Calculated properties

formula	system	method	mean Bader charge of N [e]
wz-Al0.75Sc0.25N with Hf and compensating vacancies on 6.25% and 2.08% of the cation lattice sites, respectively	(0001) film, in-plane biaxial strain +2%, a single quasi-random Al32Sc12Hf3N48 configuration	r2SCAN+rVV10	-2.29